Simulation summary

| compound | space group | case | method | remark | binding energy E_b (Fermi level at the host's own trapped hole's level, positive = bound) [eV] |
|---|---|---|---|---|---|
| monoclinic HfO2 | P21/c | C_O-Ca_Hf pair | HSE06 | the host may rearrange around C_O–Ca_Hf(+4); the host may rearrange around C_O(+6); C_O(+6) may not be converged; the host may rearrange around Ca_Hf(0) | 1.18 |